Calculated properties

When N on O's site next to Si on Hf's site in HfO2 (Pca21) (charge 0, spin 1/2, on the O site with 3 Hf at a mean 2.10 Å, about C1 symmetry) is calculated with PBEsol on HSE06 geometries (remark: this charge is never the stable one; the electron may be partly the host's own), the spin population summed over all Hf atoms is 0.00 electrons, the spin population summed over all N atoms is 0.77 electrons, the spin population summed over all O atoms is 0.24 electrons and the spin population summed over all Si atoms is -0.01 electrons.

When silicon incorporated on the hafnium sublattice complexed with scandium incorporated on the hafnium sublattice (SiHf–ScHf) in ordered Hf₀.₅Zr₀.₅O₂ (Pc) (polar orthorhombic phase, alternating Hf/Zr (001) layers, charge state 0, S = 1/2, approximately C1 symmetry) is calculated with r2SCAN on HSE06 geometries (remark: a lower, rearranged state exists), the spin population summed over all Hf atoms is 0.00 electrons, the spin population summed over all O atoms is 1.02 electrons, the spin population summed over all Sc atoms is 0.00 electrons, the spin population summed over all Si atoms is -0.01 electrons and the spin population summed over all Zr atoms is -0.01 electrons.